According to HSE, Na₆OTe₂ (space group Fm-3m) has a formation energy from the elements of -1.04 eV atom⁻¹.

According to PBE0, Fr₂PI₄Br (space group I4mm) has a G_VRH of 3.60 GPa, an E_VRH of 9.13 GPa, an elastic stiffness c11 of 10.04 GPa, an elastic stiffness c12 of 3.56 GPa, an elastic stiffness c13 of 5.17 GPa and an elastic stiffness c33 of 11.38 GPa.